Computed values

[r2SCAN] InSc2F7 (Cmmm, No. 65): mean high-frequency relative permittivity = 2.847, long-wavelength refractive index n∞ averaged over polarisation directions = 1.687